Calculations on cyclo[C(CHCH3)CHCH(O)CHCHCH](ads) on Mo(111) with rev-vdW-DF2 (remark: this method missed its lab check) yield a ΔE_form with CH4, H2O and H2 gases as the energy reference of 5.38 eV. Calculations on the gas-phase dissociative ionization e⁻ + InMe3(NCMe) → InMe2(NCMe)⁺ + CH3 + 2 e⁻ (NCMe: acetonitrile) with PBE0-D3(BJ)//ωB97X-D3(BJ) (remark: not checked against measurements) yield a thermodynamic energy threshold E_thr at 0 K of 7.46 eV. With PBE0-D3(BJ)//ωB97X-D3(BJ), we obtain for the gas-phase dissociative electron attachment e⁻ + Zr(NH2)2 → Zr(NH2)⁻ + NH2 (remark: not checked against measurements; a ground state's spin is unsure) a thermodynamic energy threshold E_thr at 0 K of 3.75 eV. With PBE0-D3(BJ)//ωB97X-D3(BJ), we obtain for the neutral F loss channel in DEA to gaseous InF3(C2H4) leaving InF2(C2H4)⁻ as a loosely bound complex (remark: not checked against measurements) a thermodynamic energy threshold E_thr at 0 K of 1.60 eV. With r2SCAN+rVV10, we obtain for one Ni atom on free-standing monolayer 1H-MoS2 with O in place of both S atoms of one column (at the transition state for passing through) a structural deformation energy of the sheet of 6.11 eV. With r2SCAN, we obtain for Mo at the Σ7 (0001) twist GB in hcp Ru (1.33 nm² per solute atom) (remark: not checked against measurements) an E_seg^FS (substitutional site in bulk Ru → most stable site on either fracture surface, negative = bound) of -0.39 eV. Calculations on Zr replacing Si in alpha-quartz SiO2 (M_tot = 0 μ_B at q = 0, M_tot = 1 μ_B at q = -1) with HISS (remark: the same atoms are lower as another defect; this method missed its lab check) yield a (-/0) charge transition level above the VBM of 8.24 eV and a (-/0) charge transition level below the CBM of 0.73 eV. Calculations on the elementary step Co(CH3C(O)CHC(CH2)O)* ⟶ Co* + CH3C(O)CHC(CH2)O* on Al/Co-terminated CoAl(110) with harmonic transition-state theory on optB88-vdW//rev-vdW-DF2 (remark: the same calculation in rev-vdW-DF2 missed its lab check on barriers; the saddle has no imaginary mode on a rigid slab; the program warned about an electronic state) yield a log10(k1/s⁻¹), forward step, T = 200 °C of 6.7, a log10(k1/s⁻¹), forward step, T = 300 °C of 7.6 and a log10(k1/s⁻¹), forward step, T = 400 °C of 8.2. With r2SCAN, we obtain for interstitial O in non-crystalline InGaZnO4 (charge -2, as an oxide ion, with O bonded to Ga at 1.82 Å, Zn at 1.88 Å, Zn at 1.91 Å) (remark: a learned potential made the glass) a highest harmonic vibrational frequency of the defect atoms (host fixed) of 675 cm^-1 and a Bader charge q_Bader of that O of -1.31 e. With rev-vdW-DF2//r2SCAN+rVV10, we obtain for the reaction PH3(g) → PH2* + H* (dissociative adsorption) at the two atoms of one dimer (bare Ge and bare Ge) on clean silicon(001)-2×1 with its top two layers of germanium (2.36 nm² simulation cell) (remark: r2SCAN+rVV10 missed its lab check on barriers) an activation energy from the adsorbed state of 0.98 eV, a ΔETS with reactants at infinite separation as reference of 0.13 eV and an Ea,rev of 1.31 eV. With PBEsol, we obtain for the band of the Si-H stretch of SiH bonded to Ru and three Si (one mode per cell) at the reacting site after the step Si-H* + RuCp2 → Si-Ru(C5H5)* + CpH on dimerized Si(100) slab (2×1 reconstruction, one terminal H per dimer atom) (slab model with a cell area of 1.2 nm²) (remark: not checked against measurements; the product may have lower forms) an absolute IR intensity A per cell (E-field perpendicular to the surface) of 9.6 km/mol. With HSE06 on r2SCAN geometries, we obtain for an In atom (with a share of the trapped electrons; neighbours O at 2.13, 2.31, 2.35 and 2.35 Å; nearest metal Zn at 2.99 Å; 1.78 Å from the defect) at an O vacancy (charge 0; the missing O was bonded to 3 In and 1 Zn; nearest metals In at 1.8 Å, Zn at 1.8 Å, In at 2.5 Å, In at 3.1 Å and Zn at 3.6 Å) in a-In–Ga–Zn–O with cation ratio In:Ga:Zn = 4:2:3 (remark: such values missed their lab check, which had only other elements; a learned potential made the glass; the sign means little, as η is near 1) a ¹¹⁵In NMR quadrupolar coupling parameter C_Q of -286 MHz and an asymmetry ηQ of the quadrupole coupling tensor of 0.90. Calculations on fcc Cu(110) with one adsorbed F atom per cell (108 Å² surface cell) with r2SCAN yield an avg. Cu-F bond length, deposit–substrate of 1.93 Å. With ωB97X-D3(BJ), we obtain for gaseous Si(nPr)(OMe)2 (name: dimethoxo(propyl)silicon) a distance between the central Si atom and a coordinating C atom of 1.880 Å, a shortest Si–O bond length (central atom to ligand) of 1.645 Å, a maximum Si–O distance (central atom to ligand) of 1.658 Å, a min ∠C-Si-O of 106 deg, a maximum C–Si–O valence angle of 111 deg and a ∠O–Si–O of 106 deg. Calculations on a C atom (bonded to H and 2 C, and to Ti of the surface) of intact adsorbed (benzene)(1,3-cyclohexadiene)ruthenium on pristine TiN (100) facet (coverage = 0.86/nm2) with PBEsol ΔSCF on r2SCAN+rVV10 geometries (remark: its lab check passed, but had no case like this; partly dissociated, with a bond stretched by over 18%) yield a C 1s core-level binding energy (CLBE, Fermi-level reference, aligned to one measured peak) of 284.53 eV. Calculations on the removal of one surface atom as W(g) on initially bare W(110), after adsorbing 7.1 F per nm² (0.85 nm² cell) with RPBE//r2SCAN+rVV10 (remark: not checked against measurements; an upper bound) yield an energy required for removal at the least strongly held site found, any ligands being taken from the surface of 7.78 eV. Calculations on the gas-phase dissociative ionization e⁻ + Al(vinyl)2 → Al(vinyl) + C2H3⁺ + 2 e⁻ with ωB97M-V//ωB97X-D3(BJ) (remark: not checked against measurements) yield a thermodynamic energy threshold E_thr at 0 K of 10.55 eV. With PBEsol on rescaled r2SCAN geometries, we obtain for an isolated 2.36 nm thick (001) slab of tetragonal NbAs in I4_1md, tetragonal (asymmetric slab of 16 atomic layers, Nb-terminated top surface, 300 K, transport along the higher-conductivity in-plane <100> direction) (remark: not checked against measurements) a ballistic electrical conductance per unit transverse length of 8.21 G₀/nm, a ballistic conductance per unit area of 0.272 ×10¹⁵ S/m², a specific ballistic conductance (G/A) divided by its bulk value of 5.01, a (σ/τ)/(σ/τ)_bulk at equal constant τ of 3.25 and a majority-spin fraction of the ballistic conductance of 52 %. With HSE06 (partly with r2SCAN force constants) + T-matrix and Boltzmann transport, we obtain for Ca replacing Ga in wurtzite GaN (defect charge -1, conc. 1E20 cm-3, w/o free-carrier scattering, directional avg.) (remark: the same calculation in r2SCAN missed its lab check on dopants that give free carriers; the defect's scattering is probably a little low) a lattice thermal conductivity κL at room temperature including only the force-constant perturbation of the defect of 127 W/mK. Calculations on magnesium-doped tetragonal Hf0.5Zr0.5O2 (space group P42/nmc) with Mg on 3.12% of its cation sites and compensating vacancies on 1.56% of its O sites (Zr16Hf15MgO63 SQS supercell, one configuration, matched to the polar phase's (111) plane at -1% biaxial strain, own lowest-energy orientation) with r2SCAN+rVV10 (remark: the tetragonal cell is distorted, and is tetragonal only on average) yield a Mg effective coordination number of 4.8, a d_mean(Mg), bond length of 2.060 Å, a Hf effective coordination number of 6.6, a d_mean(Hf), bond length of 2.128 Å, a Zr effective coordination number of 6.7 and a d_mean(Zr), bond length of 2.150 Å. With r2SCAN, we obtain for a S interstitial in tetragonal CuAl2 in I4/mcm, tetragonal (ground-state configuration, S adjacent to 4 Al) (remark: rough, from a coarse k-mesh) a V_rel of 24.5 Å^3. Calculations on an In atom (bonded to 5 O at 2.09 to 2.22 Å) in amorphous In2O3 (quenched, defect-free, sample ID 1) with HSE06 on r2SCAN geometries (remark: such values missed their lab check, which had only other elements; a learned potential made the glass) yield a ¹¹⁵In NMR quadrupolar coupling parameter C_Q of 204 MHz. Calculations on Ti-doped InGaZnO4 (R3m, 25% of In sites substituted, 3.1×10²¹ cm⁻³) (layered Ga/Zn ordering, periodically repeated neutral impurities, r2SCAN lattice of the pure host crystal, spin-orbit coupling not included) with TASK on r2SCAN geometries (remark: not checked against measurements; dopant states pin the Fermi level, so the carrier count is an estimate) yield a mean energy of the third-lowest majority-spin Ti d level in the conduction band (above the valence band edge) of 6.05 eV, a bottom of the third-lowest majority-spin Ti d level in the conduction band (above the valence band edge) of 5.22 eV, a top of the third-lowest majority-spin Ti d level in the conduction band (above the valence band edge) of 6.74 eV, a filling of the third-lowest majority-spin Ti d level in the conduction band of 0.0 % and a share on Ti of the third-lowest majority-spin Ti d level in the conduction band of 60 %. With r2SCAN, we obtain for an O2 molecule at an interstitial site in amorphous InGaZnO with an In:Ga:Zn ratio of 5:1:6 (at a site next to a void, relaxing in charge state 0 to triplet O2 with one O–Zn bond of 2.27 Å and the other O not bonded to any metal, Fermi level at the CBM, relative to O2 gas) (remark: a learned potential made the glass; not checked against measurements, and a related check on crystals missed; without dispersion; one site in one model) an energy required to form the defect in charge state 0 of 0.57 eV, an energy required to form the defect in charge state -1 of 0.14 eV and an energy required to form the defect in charge state -2 of 0.01 eV.